According to r2SCAN+D4, triclinic NbTeICl2 (P-1) has a calculated smallest valence-to-conduction band separation at the same k-point of 0.97 eV.
According to HSE06, RbYMgF6 (F-43m) has a calculated smallest valence-to-conduction band separation at the same k-point of 9.35 eV.
At the PBE level, tetragonal WNa4O5 (I4) shows a calculated smallest valence-to-conduction band separation at the same k-point of 3.58 eV.
At the HSE06 level, triclinic Hg3SeS3 (P-1) shows a calculated smallest valence-to-conduction band separation at the same k-point of 2.22 eV.